Within HSE06 configuration-coordinate curves (equal parabolas), with PBE+U band edges corrected to HSE06, Ga₃₀In₆N₃₆ doped with cadmium is found to have an Eb (hole capture) of 0.0665 eV.